Computed values

| crystal | case | theory | lowest Wiberg bond order from Cu to the ligand's carboxyl O | highest Wiberg bond order from Cu to the ligand's carboxyl O | Wiberg bond order from Cu to water |
|---|---|---|---|---|---|
| [Cu(C3H2O4)2(H2O)]²⁻ in aqueous solution | square pyramidal, doublet, ligand bound by 4 carboxyl O; ligand, in any protonation state: malonate | ωB97M-V/SMD//B3LYP-D4 with no outer waters | 0.21 | 0.22 | 0.05 |